DFT results

Within r2SCAN+rVV10//rev-vdW-DF2, an adlayer of atomic Si on Ru(10-15) (1.35 nm² cell) is found to have a ΔEf per adsorbate at 14.8 nm^-2 vs. SiH4(g) and H2(g), mean of -1.30 eV.

Within HSE06 on r2SCAN geometries, an O atom (bonded to 3 In and 1 Ga; 3.94 Å from the defect) at interstitial H (charge +1; as a hydroxyl; nearest metals In at 2.7 Å, In at 2.8 Å, In at 2.9 Å, In at 3.0 Å and In at 3.1 Å) in amorphous multicomponent oxide with In, Ga and Zn cations in a mole ratio of 4:1:1 (remark: such values missed their lab check; a learned potential made the glass; includes a lasting rearrangement of the glass) is found to have an oxygen-17 quadrupolar coupling C_Q of 3.71 MHz.

Within r2SCAN+rVV10 on r2SCAN geometries, the recoil ejection of H from the surface of H-terminated Si(100)-(2×1) (one H per dimer atom) (kick 25° from the outward normal at a random open azimuth to the H atom, which has 1 H-Si bond to the surface and is outermost, 1.18 nm² cell at 0 K) (remark: the same calculation in r2SCAN missed its lab check on differences between elements' cohesive energies) is found to have a frozen-geometry removal energy E_rem of neutral H of 3.52 eV.

Within r2SCAN+rVV10, a surface Zn atom (bonded to 3 O, and to O of the adsorbate; 0.8 Å below the adsorbate-free surface's top heavy atom) beside intact adsorbed MoO2Cl2 on InGaZnO4 (amorphous, 6.9 surface OH per nm²) (coverage 0.86 per nm²) (remark: one small patch, and a learned potential made the glass; the surface is metastable, as it has a lower form; partly dissociated, with a bond stretched by over 18%; at best metastable, as a reacted form is lower; a bond of the surface opens) is found to have a shortest Zn-O bond distance of 1.89 Å, a d_max(Zn–O) of 2.02 Å and a surface–adsorbate Zn–O bond length of 2.19 Å.

a free-standing (-111) slab of monoclinic (P21/c) Hf0.5Zr0.5O2 with 6 cation layers (Hf and Zr in alternate planes, bare, doped with 2 La for Hf and 1 O vacancy per 44 Å² cell, dopants in the middle layers) was studied in r2SCAN+rVV10 (remark: not checked against measurements; the k-mesh can miss a band edge), where its ionisation potential referenced to the higher of the two faces' vacuum levels equals 6.82 eV, its ionization potential (IP) at the face with the lower vacuum level equals 6.50 eV, its EEA on the high-vacuum-level side of the film equals 3.64 eV, its electron affinity (EA) on the lower-vacuum-level side equals 3.32 eV and its computed energy band gap (counting any surface states) equals 3.2 eV.

Within optB88-vdW//rev-vdW-DF2, the reaction Ir(Cp)* + O* → Ir* + cyclo[CH(O)CHCHCHCH]* on Ir(111) (remark: the same calculation in rev-vdW-DF2 missed its lab check; the saddle is only one stage's, and another may be higher; a much lower path may exist; DFT didn't follow the whole path) is found to have an activation barrier from reactants adsorbed at infinite separation of 2.50 eV.

Within rev-vdW-DF2, the reaction Al(C2H5)* + H* → Al* + C2H6* on Al-terminated θ-CuAl2(001) (remark: this method puts whole depositions too far uphill) is found to have a surface reaction energy ΔE, each adsorbate in its own cell of -0.46 eV.

One impact of a neutral 25 eV Ar atom on rearranged form of amorphous SiO2 with F (incident along the normal, aimed at a point 0.1 Å from the middle of the widest gap between the top atoms, on a line that passes 1.84 Å from F 0.5 Å below the top and 1.56 Å from O 1.2 Å below the top, slab at 0 K, depths below the host's highest atom, negative above it) was studied in r2SCAN molecular dynamics (remark: the total energy wasn't well conserved; one trajectory, not a mean; a learned potential made the glass), where its total kinetic energy of the slab atoms after 39.8 fs equals 3.43 eV, its total kinetic energy of the slab atoms after 47 fs equals 2.53 eV, its total kinetic energy of the slab atoms after 55.6 fs equals 5.83 eV, its total kinetic energy of the slab atoms after 118 fs equals 9.09 eV, its total kinetic energy of the slab atoms after 224.2 fs equals 7.68 eV and its total kinetic energy of the slab atoms after 335.9 fs equals 7.28 eV.

The Lomer dislocation in cubic aluminum arsenide (No. 216) (Burgers vector 1/2⟨110⟩, line along ⟨110⟩, glide plane (001), core structure: 5/7 ring, dipole array with cores 20 Å apart) was studied in DFT-r2SCAN (remark: not checked against measurements; the crystal between the cell's cores is strongly sheared), where its minimum bond angle at the Al core equals 98 °, its maximum bond angle at the Al core equals 132 °, its minimum Voronoi atomic volume deviation from the bulk value in the Al dislocation core equals -10.2 % and its upper limit of the per-atom Voronoi volume change with respect to the perfect crystal, Al core equals 23.6 %.

Within HSE06-D3(BJ)//r2SCAN+rVV10, (3-aminopropyl)triethoxysilane adsorbed on a-Al2O3 with an OH site density of 7.2 sites/nm² (1.11 nm² cell) (remark: not checked against measurements; crowded by its periodic images; one patch of a glass that a learned potential made; the slab has a lower form) is found to have an energy of molecular adsorption, with negative values meaning bound of -2.34 eV.

Within HISS + one-dimensional multiphonon theory with HSE06 coupling, a ruthenium interstitial defect in monoclinic hafnia (net spin 1 μB at charge +1 and 0 μB at charge 0) (remark: other routes probably dominate; such values missed their lab check badly, and real capture can be far faster) is found to have a direct multiphonon electron capture cross-section at 300 K, charge state +1 of 7.9e-17 cm².

the reaction CH3CH2CH2* → CH3CH2CH* + H* on Si-terminated Mo3Si(110) was studied in r2SCAN+rVV10//rev-vdW-DF2 (remark: not checked against measurements), where its surface reaction energy ΔE, each adsorbate in its own cell equals 0.70 eV.

An O atom (bonded to H and C, and to Ga of the surface; donating an H bond to N) of intact adsorbed EtOH on bare GaN(10-10) (coverage 1.01 per nm²) was studied in r2SCAN ΔSCF on r2SCAN+rVV10 geometries (remark: its lab check passed, but had no case like this; at best metastable, as a reacted form is lower), where its O 1s BE (vs. E_vac of the adsorbate-free surface, one-point calibration to experiment) equals 537.36 eV.

the gas-phase dissociative ionization e⁻ + MoCl3(PMe3)2 → MoCl3(PMe3)⁺ + PMe3 + 2 e⁻ was studied in B2GP-PLYP-D3(BJ)//ωB97X-D3(BJ) (remark: not checked against measurements), where its thermodynamic threshold (T = 0 K) equals 8.06 eV.

The reaction Mo(C6H6)2 → C12H11Mo* + H* (by C-H scission, on the surface's metal atoms) at a full inhibitor layer of bis(dimethylamino)dimethylsilane (bound by SiMe2(NMe2)2 → SiC4H12N* + C2H6N*; 1.1 per nm²), less one molecule per cell, on clean TiN(100) (1.78 nm² cell, gas at 10 Pa) was studied in transition-state theory on optB88-vdW//r2SCAN+rVV10 (remark: not checked against measurements; a structure isn't fully relaxed; its electronic state is in doubt; with estimated vibrations), where its log10 of the reactive sticking coefficient at 250 °C equals -9.1.

Within binary-encounter-Bethe (BEB) theory on Hartree-Fock orbitals with an ωB97M-V threshold, gaseous La(iPrCp)3 (name: tris(isopropylcyclopentadienyl)lanthanum) (remark: not checked against measurements; its ionization threshold is unsure; Hartree-Fock's electronic state may differ from DFT's) is found to have a rate coefficient for ionization by electron impact (Maxwell–Boltzmann distribution, k_BT_e = 2 eV) of 2.8e-15 m³/s, a rate coefficient for ionization by electron impact (Maxwell–Boltzmann distribution, k_BT_e = 3 eV) of 1.7e-14 m³/s, a rate coefficient for ionization by electron impact (Maxwell–Boltzmann distribution, k_BT_e = 5 eV) of 9e-14 m³/s and a rate coefficient for ionization by electron impact (Maxwell–Boltzmann distribution, k_BT_e = 10 eV) of 4.3e-13 m³/s.